At the r²SCAN+SOC level, a (100) slab of tetragonal HfNb$_{4}$N$_{5}$ in I4/m, No. 87 (slab thickness = 3.5 Å) shows a calculated E$_{g}$ of 0.00 eV. At the HSE06 level, a neutral N vacancy (site 1 of 5) in Ta3W5C3N5 in Pm (32-atom cell, from the pure elements) (remark: doubtful: it includes the strain energy of another functional's geometry) shows a formation energy of 1.24 eV. According to PBEsol, tetragonal TiTa$_{2}$Mn$_{3}$ in P4/mmm, No. 123 has a cell volume per atom of 13.5 Å3/atom. According to r2SCAN, rhombohedral Hf$_{2}$AlN in R-3m, No. 166 has an a-axis lattice constant of 3.177 Å and a unit-cell edge length c of 21.55 Å. At the rVV10 level, Sr2ZnO2I2 in I4/mmm shows a wavenumber of the lowest-lying optical phonon at the Brillouin zone centre (negative if imaginary) of 53.52 cm^-1. At the WC level, monoclinic Ca$_{3}$SnPb$_{2}$Hg$_{3}$O$_{6}$Cl$_{6}$ in Cm, No. 8 (remark: doubtful: it includes the strain energy of another functional's geometry) shows an energy of mixing ΔE$_{mix}$ (reference states: CaPbHgO$_{2}$Cl$_{2}$ and CaSnHgO$_{2}$Cl$_{2}$, both in space group Cm) of -2.409 meV atom⁻¹. At the PBEsol level, a (0001) slab of hexagonal SnGe in P6$_{3}$/mmc, No. 194 (7.1 Å film with H-terminated surfaces) shows an electron affinity of 4.47 eV. According to HSE06, a (010) slab of orthorhombic IrNi$_{5}$ in Amm2, No. 38 (slab thickness = 5.1 Å) (remark: doubtful: it includes the strain energy of another functional's geometry) has a surface energy per unit area of 1.97 J/m2.